## Ba5Y8Mn4O21 (I4/m, #87)
r²SCAN+U results
elastic constant (C11): 217 GPa
elastic constant (C12): 74.5 GPa
elastic constant (C13): 65.6 GPa
elastic constant (C33): 272 GPa
elastic constant (C44): 46.9 GPa
elastic constant (C66): 54.5 GPa

## ZrSnSb (Fddd, #70)
r²SCAN results
reflectance (450 nm): 53 %
reflectance (550 nm): 53 %
reflectance (633 nm): 55 %
reflectance (650 nm): 55 %

## C16H22O2 (P-1, #2)
r²SCAN+rVV10 results
mean Bader basin volume (C): 9.3 Å³
mean Bader basin volume (H): 6.5 Å³
mean Bader basin volume (O): 15.8 Å³

## Au2GeTe (R-3m, #166)
r²SCAN results
nearest neighbours (Au–Ge): 2.68 Å
nearest neighbours (Au–Te): 2.90 Å

## CuNi3Se8 (C2/m, #12)
r²SCAN results
plasma frequency: 3.23 eV
rms Fermi velocity: 4.17 ×10⁵ m/s
resistivity times mean free path: 20.8 ×10⁻¹⁶ Ω m²
lowest plasma frequency: 3.12 eV
highest plasma frequency: 3.39 eV
resistivity times mean free path along best axis: 19.5 ×10⁻¹⁶ Ω m²

## Ra2LuBiO6 (Fm-3m)
r²SCAN results
electrons per atom (filled shells, Lu 5d): 1.4
band centre from the valence band top (filled shells, Lu 5d): -2.35 eV
electrons per atom (filled shells, Lu 4f): 14
band centre from the valence band top (filled shells, Lu 4f): -1.60 eV
electrons per atom (filled shells, Bi 6s): 1.0
band centre from the valence band top (filled shells, Bi 6s): -8.41 eV

## Ni4Al3Ge (R3)
r²SCAN results
nearest neighbours (Ni–Ge): 2.35 Å
nearest neighbours (Ni–Al): 2.41 Å

## Ca4MgGa (C2/c, #15)
r²SCAN results
interband ε2 (0.5 eV): 75
interband ε2 (0.75 eV): 50
interband ε2 (1 eV): 29
interband ε2 (1.25 eV): 17
interband ε2 (1.5 eV): 11
interband ε2 (2 eV): 6.5

## barium metastannate (BaSnO3) (C2/c, #15)
r²SCAN results
mean Bader basin volume (Ba): 25.1 Å³
mean Bader basin volume (Sn): 10.8 Å³
mean Bader basin volume (O): 15.8 Å³

## ScCoPdIn (F-43m, #216)
r²SCAN results
wavelength (dip in reflectance): 620 nm
reflectance (dip in reflectance): 47 %

## Ba4As2O (P21/m, #11)
r²SCAN+rVV10 results
hole mass (at 2° from c): 0.24 m_e
hole mass (along b): 1.2 m_e
hole mass (at 2° from the normal to the bc plane): 5.9 m_e

## CeCu4Al8 (I4/mmm, #139)
r²SCAN results
mean Bader basin volume (Ce): 20.5 Å³
mean Bader basin volume (Cu): 17.9 Å³
mean Bader basin volume (Al): 13.3 Å³

## CaBe2Ge2-type NdNi2As2
r²SCAN results
reflectance (450 nm): 48 %
reflectance (550 nm): 50 %
reflectance (633 nm): 48 %
reflectance (650 nm): 48 %

## Y2NpO6 (Immm, #71)
r²SCAN results
mean electron mass: 5.20 electron masses

## CeS2I2 (P-1, #2)
r²SCAN+rVV10 shifted to the HSE06 gap results
refractive index at long wavelengths: 2.45
electronic permittivity: 6.02
refractive index at 589 nm: 2.95
birefringence at long wavelengths: 0.147
birefringence at 589 nm: 0.611
onset of direct absorption at 1 per μm: 1.82 eV

## CuRe2(NH3)4O8 (P-1, #2)
r²SCAN+U+rVV10 results
field gradient Vzz (Cu): -9.05 ×10²¹ V/m²
field gradient's asymmetry (Cu): 0.04
quadrupole coupling size (Cu): 48.2 MHz
highest NQR line (Cu): 24.1 MHz
field gradient Vzz (Re): 8.77 ×10²¹ V/m²
field gradient's asymmetry (Re): 0.33